Calculated properties

Crystal	Space group	Functional	Mean Ti–neighbor distance (11 nearest neighbors) [Å]	Mean Zr–neighbor distance (11 nearest neighbors) [Å]
Co4V2TiZrSi4	Pm, monoclinic	PBE	2.699	2.753